Calculated properties

Ba24AuIn15P32 in P1 was studied in HSEsol, where its total magnetic moment per atom equals 0.00 μB/atom. NaLiTa4Te3 in Cmcm was studied in r2SCAN, where its total magnetic moment per atom equals 0.00 μB/atom. Zn6InAl8Sb9Te6 in C2 was studied in r2SCAN+rVV10, where its total magnetic moment per atom equals 0.00 μB/atom. Within r2SCAN, rhombohedral Hg1 O3 Ti1 in R-3, #148 is found to have a total magnetic moment per atom of 0.00 μB/atom. cubic Ge7 Ni16 Y6 in Fm-3m, #225 was studied in r2SCAN, where its total magnetic moment per atom equals 0.00 μB/atom. La2SbS5 in Aea2 was studied in r2SCAN, where its total magnetic moment per atom equals 0.00 μB/atom. monoclinic Cr1 N2 Sr1 in P21/c, #14 was studied in r2SCAN, where its total magnetic moment per atom equals 0.00 μB/atom. monoclinic Hf1 O5 Sc2 in C2/c, #15 was studied in r2SCAN, where its total magnetic moment per atom equals 0.00 μB/atom. Within r2SCAN, Zn2Mo3O8 in P63mc is found to have a total magnetic moment per atom of 0.00 μB/atom. Zn4HfS6 in P2/m was studied in r2SCAN+rVV10, where its total magnetic moment per atom equals 0.00 μB/atom. Within r2SCAN, trigonal As23 Ga23 Ge2 in P3m1, #156 is found to have a total magnetic moment per atom of 0.00 μB/atom. monoclinic Hf2 Lu3 N4 in C2/m, #12 was studied in r2SCAN, where its total magnetic moment per atom equals 0.00 μB/atom. tetragonal Hg3 S2 Se4 Zn3 in P-4m2, #115 was studied in r2SCAN+rVV10, where its total magnetic moment per atom equals 0.00 μB/atom. Within r2SCAN+rVV10, monoclinic Cs1 Sb6 Ta2 V4 in C2/m, #12 is found to have a total magnetic moment per atom of 0.00 μB/atom. Within HSE06, rhombohedral Al1 Ge1 S1 in R-3m, #166 is found to have a total magnetic moment per atom of 0.00 μB/atom. orthorhombic In5 Ta18 Tl1 W12 in Pmm2, #25 was studied in r2SCAN, where its total magnetic moment per atom equals 0.00 μB/atom. Within optB86b-vdW, orthorhombic BiSbSe3 is found to have a total magnetic moment per atom of 0.00 μB/atom. Within r2SCAN, cubic C4 Hf1 Ta3 in Pm-3m, #221 is found to have a total magnetic moment per atom of 0.00 μB/atom. Within r2SCAN+rVV10, InAlSi2Se4S2 in P1 is found to have a total magnetic moment per atom of 0.00 μB/atom. rhombohedral Ba23 Bi15 K1 O64 S1 in R3m, #160 was studied in r2SCAN, where its total magnetic moment per atom equals 0.00 μB/atom. tetragonal Cu4 Ni1 Zn4 in I4/mmm, #139 was studied in r2SCAN, where its total magnetic moment per atom equals 0.00 μB/atom. Within HSE06+D3, PtRuP8F24 in C2 is found to have a total magnetic moment per atom of 0.00 μB/atom. Within r2SCAN+rVV10, hexagonal Ba3 Bi3 K2 in P63/mcm, #193 is found to have a total magnetic moment per atom of 0.00 μB/atom. Within r2SCAN+U, triclinic Co7 F16 Sr1 in P1, #1 (remark: the magnetic order is undecided) is found to have a total magnetic moment per atom of 0.12 μB/atom. Within r2SCAN, hexagonal Ge1 Ir1 Ta1 in P-62m, #189 (remark: the magnetic order is undecided) is found to have a total magnetic moment per atom of 0.05 μB/atom. orthorhombic Cu2 I3 Rb1 in Cmcm, #63 was studied in r2SCAN, where its total magnetic moment per atom equals 0.00 μB/atom. MnRhPdGa in I-4m2 was studied in r2SCAN, where its total magnetic moment per atom equals 0.00 μB/atom. Within r2SCANh, tetragonal Ag8 Al15 Cu8 Re1 S32 in P-4, #81 is found to have a total magnetic moment per atom of 0.00 μB/atom. Within r2SCANh, tetragonal Ag1 As1 O1 Th1 in P4/nmm, #129 is found to have a total magnetic moment per atom of 0.00 μB/atom. Within r2SCAN, monoclinic Al1 Ni6 V3 in P21/m, #11 is found to have a total magnetic moment per atom of 0.00 μB/atom. monoclinic B2 Ca1 N2 Ni2 Sr1 in P21/m, #11 was studied in r2SCAN+rVV10, where its total magnetic moment per atom equals 0.00 μB/atom. Within r2SCAN, Hf16Ag8SiTe7 in P4mm is found to have a total magnetic moment per atom of 0.00 μB/atom.